## am-InGaZnO$_{4}$, Zn atom (bonded to 4 O; to 5 O without the defect; 2.36 Å from the defect) at an O vacancy (charge +2; the missing O was bonded to 1 In and 2 Zn; nearest metals Zn at 2.0 Å, In at 2.2 Å, Zn at 2.4 Å, Ga at 2.7 Å and Ga at 2.7 Å)
r2SCAN meta-GGA results
remark: such values missed their lab check; a learned potential made the glass
nuclear quadrupole coupling constant C_Q of ⁶⁷Zn: -13.6 MHz
quadrupolar asymmetry parameter η$_{Q}$: 0.77

## clean TiN(100) surface, C atom (in C4H12NSi; bonded to N and 3 C) of the adsorbed product of the step SiH2(NHtBu)2 → SiH2(NHtBu)* + NHtBu*, at a coverage of 0.86/nm²
r²SCAN ΔSCF on r²SCAN+rVV10 geometries results
remark: not checked against measurements; the program warned about the relaxation's electronic state; the product may have lower forms
initial-state part of the C 1s shift (relative to C bonded to N and 3 C in gaseous SiH2(NHtBu)2, after adding the adsorbate-free surface's work function): 0.63 eV

## Cl-exchanged hydroxylated monoclinic HfO$_{2}$($\bar{1}$11) slab with 2.3 terminal and 2.3 bridging OH nm⁻² and 3.1 Cl nm⁻² in place of OH, recoil ejection of HfCl from the surface, HfCl (bridging ligands included) given a 24.47 eV kick normal to and out of the surface, 6 Hf-O, 1 Hf-Cl and 1 Cl-Hf bonds to the surface, Hf lying 2.51 Å below the top atom, 1.31 nm² lateral cell, 0 K, one MD run
r²SCAN molecular dynamics results
potential energy gain after 95.8 fs: 9.84 eV
potential energy gain after 115.3 fs: 12.64 eV
potential energy gain after 137.8 fs: 14.15 eV
potential energy gain after 161.8 fs: 14.87 eV
potential energy gain after 187.3 fs: 16.00 eV
potential energy gain after 214.3 fs: 16.46 eV

## clean Ir(111), ordered monolayer of the carboxylic acid C13H23F3O2 (R-COOH → RCOO* + ½ H2, R = 12,12,12-trifluorododecyl), areal density 3.93 nm⁻², 1-molecule supercell
rev-vdW-DF2 results
count of tail torsion angles in the gauche state: 0 per cell
average number of molecule–surface bonds: 2 per molecule
average length of the bonds between the molecule's oxygen and surface iridium: 2.11 Å

## single tungsten adatom on a suspended hexagonal SiO$_{2}$ bilayer without defects
rev-vdW-DF2 on r²SCAN+rVV10 geometries results
remark: not checked against measurements; the top is a crossing of two electronic states; a lower site may be missing; a trap on the path costs more to leave; assumes that the spin changes freely
penetration barrier through the sheet from the landing site: 0.98 eV

## Zn-for-Ni substitution at the Σ9 (221)[1$\bar{1}$0] STGB of CsCl-type NiAl, solute coverage of one atom per 0.74 nm²
RPBE results
remark: not checked against measurements; the cut leaves faces that lie above the crystal's plain ones
Rice-Wang strengthening energy per solute atom (positive = strengthening, negative = embrittling), solute in its most stable site on either fracture surface: -0.86 eV

## BAs (F-43m) with Zn on 6.25% of the B sites (2.3×10²¹ cm⁻³), periodic array of neutral dopants, at the undoped r2SCAN lattice, no spin-orbit coupling
TASK on r²SCAN geometries results
remark: the same calculation in HSE06 missed its lab check
optical effective mass m*$_{opt}$ (undoped host, rigid bands, same hole concentration): 0.342 m_e
unscreened plasma energy E$_{p}$ for an equal density of holes in the frozen band structure of the undoped crystal: 3.03 eV

## zinc-blende InAs [F-43m], Sn on As's site, charge +1, 2 unpaired electrons, no free-carrier scattering, 1e20 defects/cm³
PBEsol (partly with r²SCAN force constants) + T-matrix and Boltzmann transport results
remark: the same calculation in r2SCAN missed its lab check on dopants that give free carriers; the defect's scattering is probably a little low; leaves out scattering by the defect's spin or reorientation; rough, as its electronic state depends on the k-points; the host's gap nearly or wholly closes in this functional
loss of lattice thermal conductivity (LTC) at 300 K: 46 %
excess thermal resistivity at 300 K: 42 m K/kW

## a shorted capacitor of polar (Pca21) Hf0.5Zr0.5O2 (001) between W(110) electrodes, 8 cation planes thick, ordered alloy, bcc W strained to fit the film, abrupt single-domain model, polarization counted from cubic fluorite, with Ta in place of all the outermost cations and 1/2 O added for each outermost cation at its top interface
RPBE on r²SCAN+rVV10 geometries results
remark: not checked against measurements; such voltages were far off in lab checks, mostly with the wrong sign
built-in potential at zero displacement field (top minus bottom electron barrier): -0.10 V

## [Sr(NO$_{3}$)(OH)(H$_{2}$O)$_{6}$] species in an aqueous medium, distorted dodecahedral, singlet, ligand bound by 1 O; ligand, in any protonation state: nitrate
ωB97M-V/SMD//B3LYP-D4 with no outer waters results
highest occupied orbital eigenvalue ε$_{H}$: -10.260 eV
energy of the lowest unoccupied molecular orbital (which may be diffuse): 0.422 eV
continuum solvation free energy ΔG$_{solv}$: -152.4 kJ mol⁻¹
electric dipole moment (μ): 14.06 D

## hydroxylated (0001) surface of α-Al$_{2}$O$_{3}$ at a bridging OH coverage of 15.3 nm⁻², band of the Mo-F stretch of F bonded to Mo (one mode per cell) at the reacting site after the step O-H* + (O)2MoF4* → (O)3MoF3* + HF (earlier: MoF6 binds at O-H and loses F as HF, then the grafted group loses F as HF to another O-H), A$_{cell}$ = 1.4 nm²
rev-vdW-DF2 results
remark: such values missed their lab check in r2SCAN+rVV10; the product may have lower forms; less sure, as it couples to atoms that were held
ω$_{harm}$: 639 cm^-1

## Si(110) surface with each topmost Si atom bonded to one F atom, etch step Cl2(g) → Cl (on a further Si and its neighbour Si) + Cl (on the site's own Si), with the surface's Si-Si parted (the first reaction of Cl2 near the Si-Si chain bond of (*Si)(*SiF)2SiF), 1.25 nm² slab model
rev-vdW-DF2//r²SCAN+rVV10 results
remark: not checked against measurements
E$_{ads}$ = E(surface + reactant) − E(surface) − E(reactant): -0.23 eV
ΔE$_{rxn}$ from isolated reactants to product: -0.93 eV

## wurtzite AlN, $\mathrm{Tc_{Al}}$ center, net magnetization 4 μB (q = 0), 5 μB (q = -1), metastable geometry for q = 0
HISS results
mass-weighted structural difference ΔQ = (Σ m$_{i}$ ΔR_i²)^½ between charge states 0 and -1: 1.98 amu^½ Å
maximum ionic displacement between the 0 and -1 charge states: 0.27 Å

## Cl-transfer step SiCl$_{3}$N(C(CH$_{3}$)(NCH(CH$_{3}$)$_{2}$))(CH(CH$_{3}$)$_{2}$)* → SiCl$_{2}$N(C(CH$_{3}$)(NCH(CH$_{3}$)$_{2}$))(CH(CH$_{3}$)$_{2}$)* + Cl* on the Ni/Si-terminated NiSi(010) surface (axes b < a < c)
RPBE//rev-vdW-DF2 results
remark: not checked against measurements; a lower, chelated state may have been missed; may include a sideways shift of the top layer, which this method favours
energy change of the surface reaction, each species adsorbed on its own: -0.62 eV

## gas-phase protolysis MnCp2 + HCl → MnCpCl + CpH
ωB97M-V//ωB97X-D3(BJ) results
ratio of the Eckart tunneling-corrected to the uncorrected rate constant for the highest TS at 100 °C: 1
ratio of the Eckart tunneling-corrected to the uncorrected rate constant for the highest TS at 200 °C: 1
ratio of the Eckart tunneling-corrected to the uncorrected rate constant for the highest TS at 300 °C: 1
ratio of the Eckart tunneling-corrected to the uncorrected rate constant for the highest TS at 400 °C: 1

## α-Ga2O3 (R-3c) with Nb on 6.25% of the Ga sites (2.6×10²¹ cm⁻³), periodic array of neutral dopants, at the undoped r2SCAN lattice, no spin-orbit coupling
LAK on r²SCAN geometries results
remark: not checked against measurements
supercell magnetic moment per dopant atom: 2 μ_B
Nb local moment: 1.52 μ_B
magnetic moment on the atoms neighboring Nb: 0.07 μ_B

## alpha-quartz O$_{2}$Si, $\mathrm{V_{O}}$–$\mathrm{V_{Si}}$ complex, lowest-energy configuration for each charge state
HSE06 hybrid DFT results
remark: the supercell may bias an open shell's anisotropy; depends on the cell's size; a charge isn't stable at this strain; not checked against measurements
ε(0/-1) − E$_{VBM}$ at -2% biaxial (001) strain: 3.642 eV

## amorphous In-Ga-Zn oxide (In:Ga:Zn = 1:2:1), O atom (bonded to 1 In, 1 Ga and 1 Zn; 3.85 Å from the defect) at interstitial H (charge +1; as a hydroxyl; nearest metals Ga at 2.5 Å, Zn at 2.5 Å, Zn at 2.6 Å, In at 2.8 Å and Ga at 3.0 Å)
r2SCAN meta-GGA results
remark: such values missed their lab check; a learned potential made the glass
¹⁷O C_Q: 6.17 MHz
quadrupolar asymmetry parameter η$_{Q}$: 0.46

## cubic SZn, $\mathrm{Na_{i}}$ center, at the lowest point of the migration energy curve
r2SCAN meta-GGA results
remark: not checked against measurements
principal value of the isotropic elastic dipole tensor, P, for q = +1 and E$_{F}$ = E$_{VBM}$ (positive = expansive): 8.1 eV

## MoS$_{2}$ (2H polytype, P63/mmc) containing 7.7×10²⁰ N atoms per cm³ on 2.08% of its S lattice sites, layered bulk, periodic dopants (q = 0), undoped r2SCAN+rVV10 cell, w/o SOC
r²SCAN on r²SCAN+rVV10 geometries results
remark: not checked against measurements
Fermi level penetration into the valence band (rigid bands of the pure host, same hole density): 0.382 eV
density of states at the Fermi energy for a rigid-band model of the pristine host with equal hole density: 3.4e+21 per eV per cm³

## HfSiO4 [I41/amd], Mn on Hf's site, charge 0, spin 3/2, about C2v symmetry, nucleus: Si with 4 O at 1.60 to 1.64 Å, 2.66 Å from the atom with the most spin
PBEsol on HSE06 geometries results
spin-up minus spin-down electron count in the atom's Voronoi cell: 0.004 electrons

## single germanium atom on the (100) face of copper
RPBE results
remark: not checked against measurements
adatom adsorption energy, E$_{ads}$ = E(slab+atom) − E(slab) − E(atom): -3.598 eV

## beta-Ga$_{2}$O$_{3}$ [No. 12], $\mathrm{Re_{Ga}}$ center, charge +1, spin 3/2, on the Ga site with 6 O at a mean 2.00 Å, about Cs symmetry, nucleus: Ga with 6 O at 1.91 to 2.13 Å, 3.11 Å from the atom with the most spin, mean of 2 alike
r²SCAN on HSE06 geometries results
e²qQ/h for ⁶⁹Ga: 10.2 MHz
spin-up minus spin-down electron count in the atom's Voronoi cell: 0.012 electrons

## gas-phase protolysis Pt(CH3)3Cp + HBr → Pt(CH3)2CpBr + CH4
transition-state theory with Eckart tunneling on ωB97M-V//ωB97X-D3(BJ) results
remark: this method missed its lab check on rates
log10 of the high-pressure-limit rate constant (cm³ molecule⁻¹ s⁻¹) at 100 °C: -28.5
log10 of the high-pressure-limit rate constant (cm³ molecule⁻¹ s⁻¹) at 200 °C: -25.5
log10 of the high-pressure-limit rate constant (cm³ molecule⁻¹ s⁻¹) at 300 °C: -23.4
log10 of the high-pressure-limit rate constant (cm³ molecule⁻¹ s⁻¹) at 400 °C: -22.0